r2SCAN predicts that an O atom (bonded to 2 In and 1 Ga; to 3 In and 1 Ga without the defect; 2.73 Å from the defect) at an O vacancy (charge 0; the missing O was bonded to 1 In and 2 Ga; nearest metals In at 1.3 Å, Ga at 1.8 Å, Ga at 2.4 Å, In at 3.3 Å and Zn at 3.5 Å) in amorphous oxide with a metal composition of In:Ga:Zn = 2:3:1 (remark: not checked against measurements; a learned potential made the glass; with the core hole its sign may differ) has an initial-state O 1s binding energy relative to the average for oxygen in the defect-free film of 0.04 eV and a defect-induced initial-state shift in the O 1s binding energy of the same atom of -0.21 eV.
r²SCAN ΔSCF gives the C–Si complex (C$_{As}$–Si$_{Ga}$) in gallium arsenide (GaAs) (charge 0, atom: Ga with 1 C at 2.10 Å and 3 As at 2.50 to 2.53 Å, 2.1 Å from the defect) (remark: such values missed their lab check, which had only other elements; one k-point can split like atoms by about 0.3 eV) a binding-energy shift of the Ga 2p photoemission peak from its position in the defect-free material of 0.03 eV, an initial-state contribution to the Ga 2p core-level shift relative to the perfect crystal of -0.04 eV and a ΔE$_B$(Ga 2p) due to final-state effects (vs. the pristine host) of 0.07 eV.
r2SCAN gives W-site Zn in amorphous Ta$_{40}$W$_{35}$Si$_{25}$ (unweighted average over sites) (remark: not checked against measurements; a learned potential made the glass; only 1 site gave a value; sites were chosen for an easy hop of the host's atom) a binding energy to a neighboring W vacancy (positive = attractive) of 0.17 eV, a vacancy-mediated migration barrier into an adjacent W vacancy of 1.89 eV and a vacancy-hop activation energy relative to W self-diffusion (migration barrier difference minus binding energy) of -1.05 eV.
r2SCAN gives wurtzite-type AlN substituted with calcium on 6.25% of the cation sites and compensating nitrogen vacancies on 2.08% of the nitrogen sites (stress-free, one Al$_{45}$Ca$_3$N$_{47}$ SQS, homogeneous ferroelectric reversal along the path through the layered-hexagonal nonpolar reference) (remark: the same calculation in r2SCAN+rVV10 missed its lab check; real films switch at far lower fields) an E$_c$,int from the path's maximum slope, forward direction of 29.1 MV/cm and an intrinsic coercive field for backward switching, from the steepest slope of the energy path of 29.8 MV/cm.
r2SCAN gives He$_{i}$ diffusion in ditantalum nitride (Ta$_2$N) [P$\bar{3}$1m] (remark: not checked against measurements; reaching this path from the most stable site may cost more) a diffusion barrier in the (001) plane without zero-point correction of 0.36 eV and a zero-point-corrected activation energy for migration in the (001) plane of 0.32 eV.
r²SCAN+rVV10//rev-vdW-DF2 gives the step in which adsorbed Rh(CH$_2$CHCH$_2$)(CO)$_2$ and adsorbed O react to give adsorbed Rh(CH$_2$CHCH$_2$)(CO) and adsorbed CO$_2$ on Rh(100) (remark: this method puts whole depositions too far uphill) a reaction energy at infinite separation of the adsorbed species of 0.40 eV.
PBEsol predicts that the band of the C-H stretch of CH bonded to two C and Ru (5 modes per cell) at the reacting site after the step O-H* + RuCpEt(CO)2 → O-Ru(C5H5)(CO)2* + C2H6 on α-cristobalite SiO$_2$(101) surface with 4.9 single silanol groups per nm² (slab model with a cell area of 1.6 nm²) (remark: not checked against measurements; the product may have lower forms) has an IR band intensity per simulation cell (electric field along the surface normal) of 10 km/mol.
RPBE on rescaled rev-vdW-DF2 geometries gives subsurface interstitial O under the Al/Ru-terminated RuAl(110) surface (the most weakly bound atom of an adsorbed layer of 5.3 O atoms/nm² (4 per cell), with the others left on the surface, most stable site 2.15 to 4.3 Å deep) (remark: the same calculation in rev-vdW-DF2 missed its lab check on pure metals) an E − E(O on surface) of 2.29 eV.
PBEsol ΔSCF on r²SCAN geometries gives a Si atom (bonded to 4 O at 1.59 to 1.66 Å; 5.0 Å into the amorphous SiO2 from the electrode's outer plane) in a stack of amorphous SiO$_2$ MIM capacitor with Pt(111) electrodes (remark: atoms' shifts narrowly missed their lab check; one small model of the interface; the stack has a lower, rebuilt form; the shift's zero is unsure by a few tenths of an eV; the frozen core made Si's shifts 12% too large in test molecules) a Si 2p BE shift (reference: mean peak position in amorphous SiO$_2$, 3–5.5 Å from the metal) of 0.17 eV, a Si 2p binding energy shift due to initial-state effects, relative to the mean over Si atoms in the amorphous SiO$_2$ lying 3 to 5.5 Å from the metal of -0.18 eV and a Si 2p final-state shift vs. the mean BE in a-SiO$_2$ at 3–5.5 Å from the metal of 0.35 eV.
LAK on r²SCAN geometries predicts that an O atom (bonded to 1 Ga and 3 Zn; 3.39 Å from the defect) at an O vacancy (charge +2; the missing O was bonded to 2 Ga and 2 Zn; nearest metals Ga at 2.1 Å, Ga at 2.3 Å, Zn at 2.4 Å, Zn at 2.7 Å and Ga at 3.6 Å) in Ga-Zn-O in the amorphous phase (Ga:Zn at. ratio 2:1) (remark: such values missed their lab check; a learned potential made the glass; the sign means little, as η is near 1) has a ¹⁷O quadrupole coupling constant (C_Q) of -2.23 MHz.
HSE06 predicts that interstitial hydrogen in amorphous indium tungsten oxide (In:W = 5:1) (mean over 4 sites with 2 In around the hydroxyl's O) (remark: a learned potential made the glass; not checked against measurements) has a smallest single-jump barrier for the proton to move to another O, charge +1 of 0.54 eV.
PBEsol ΔSCF on r²SCAN+rVV10 geometries predicts that a Hf atom (in C3H8HfN; bonded to N, and to 4 O of the surface) of the adsorbed product of the step O-H* + (O)2Hf(NEtMe)2* → (O)3Hf(NEtMe)* + HNEtMe (earlier: Hf(NEtMe)4 binds at O-H and loses NEtMe as HNEtMe, then the grafted group loses NEtMe as HNEtMe to another O-H) on hydroxylated monoclinic HfO2(001), with 7.6 bridging OH per nm² (coverage 0.95 per nm²) (remark: not checked against measurements; the product may have lower forms; less sure for a transition metal in a compound) has a Hf 4f7/2 binding energy shift relative to Hf bonded to 4 N in gas-phase Hf(NEtMe)4 of 0.77 eV.
transition-state theory with Eckart tunneling on ωB97M-V//ωB97X-D3(BJ) predicts that the homogeneous gas reaction in which PtCl₂(CO) oxidatively adds PH₃ to afford PtH(PH₂)Cl₂(CO) (remark: this method missed its lab check on rates; in ωB97M-V at 300 °C it's limited by collisions, so only an upper bound; overstated, as the saddle lies below the reactants; may be far slower at low pressure; the pair may be trapped as a complex) has a log10 of the ratio of reaction rate to collision rate at 100 °C in the high-pressure limit of 0.0, a log10 of the ratio of reaction rate to collision rate at 200 °C in the high-pressure limit of 0.0, a log10 of the ratio of reaction rate to collision rate at 300 °C in the high-pressure limit of 0.0 and a log10 of the ratio of reaction rate to collision rate at 400 °C in the high-pressure limit of 0.0.
r2SCAN gives an O atom (bonded to 2 Ga and 2 Zn; to 2 Ga and 1 Zn without the defect; 3.76 Å from the defect) at interstitial H (charge +1; as a hydroxyl; nearest metals Zn at 2.3 Å, Ga at 2.4 Å, Zn at 2.5 Å, Ga at 2.6 Å and Zn at 3.1 Å) in amorphous oxide with a metal composition of In:Ga:Zn = 1:1:4 (remark: such values missed their lab check; a learned potential made the glass; includes a lasting rearrangement of the glass) a ¹⁷O quadrupole coupling constant (C_Q) of 4.34 MHz and a quadrupolar asymmetry of 0.65.
r²SCAN+rVV10 gives a near-interface O dangling bond bonded to two Hf for a-HfO$_2$ on 1L-MoS$_2$ (1.2 Å into the amorphous HfO2 from interface 1, total charge 0, reaction: O-H + H′2 → O-H′ + HH′) (remark: one path at one site in one model; not checked against measurements) an E$_{TS}$ − E$_{IS}$ of 1.15 eV, a reverse barrier of 1.15 eV and a reaction energy of 0.00 eV.
r²SCAN+rVV10 gives non-polar orthorhombic (Pbcn) HfO2 with Y on 6.25% of the cation sites and Mo on 3.12% of the cation sites (stress-free, one quasi-random Hf29Y2MoO64 cell) (remark: not checked against measurements) a smallest of the three pseudocubic lattice parameters of 4.925 Å, a median of the three pseudocubic lattice parameters of 5.210 Å and a max(a$_{pc}$, b$_{pc}$, c$_{pc}$) of 5.718 Å.